Simulation summary

Ni2CuZn2Si (102) [P4/mmm], no spin; DFT-PBEsol; vacuum work function: 4.70 eV
NaAg2Te2 (01-12) [P-3m1]; DFT-r2SCAN; vacuum work function: 4.82 eV
K2Hg (10-10) [P63/mmc]; r2SCAN+rVV10; vacuum work function: 2.43 eV
MgFe2Ir4Al [P4/mmm], (112) surface; DFT-r2SCAN; vacuum work function: 4.81 eV
SrY3Zn2Si2Sb2 [R-3m], (0001) surface; DFT-r2SCAN; vacuum work function: 2.46 eV
Ni13Pd2 [P-1], (21-3) surface; DFT-r2SCAN; vacuum work function: 4.69 eV
TiRhSi (201) [Pnma]; DFT-r2SCAN; vacuum work function: 4.25 eV
Fe4GaB4 (010) [Immm]; DFT-r2SCAN; vacuum work function: 4.98 eV